First-principles data

hybrid DFT (HSE06) gives ramsdellite TiO2 (Pnma) a net magnetic moment of 0.00 μB/atom.
DFT (r2SCAN) predicts that Nb3Hf (Fm-3m) has a net magnetic moment of 0.00 μB/atom.
r²SCAN+D4 predicts that Sb4Te3 (R-3m) has a net magnetic moment of 0.00 μB/atom.
DFT (r2SCAN) predicts that CuNi4Sc (F-43m) (remark: the magnetic order is undecided) has a net magnetic moment of 0.15 μB/atom.